* Ca$_2$Au$_3$Zn$_6$ (P31m), neutral antisite Zn on the Au sublattice (ZnAu), 33-site supercell: DFT (PBEsol) mean density of states in a window of roughly ±0.4 eV centred on E$_F$ 0.404 states/eV per atom
* ordered Zr$_{0.75}$Ti$_{0.25}$Se$_{0.5}$Te$_{1.5}$ (P2/m): r2SCAN+D3(BJ) mean density of states in a window of roughly ±0.4 eV centred on E$_F$ 0.293 states/eV per atom